Calculated properties

According to r2SCAN+rVV10, Fe-doped m-ZrO₂ (P21/c), 6.25 cat% Fe, with 1.56% compensating O vacancies (zero external stress, random alloy modelled by one Zr₃₀Fe₂O₆₃ SQS) has a mean net Bader charge of Fe of 1.86 e, a mean net Bader charge of Zr of 2.68 e and a mean net Bader charge of O of -1.33 e.
According to r2SCAN+rVV10, Pca2₁ ZrO₂ with 12.5% Fe on cation sites, compensated by vacancies on 3.12% of O sites (zero external stress, random alloy modelled by one Zr₂₈Fe₄O₆₂ SQS) has a mean net Bader charge of Fe of 1.87 e, a mean net Bader charge of Zr of 2.68 e and a mean net Bader charge of O of -1.33 e.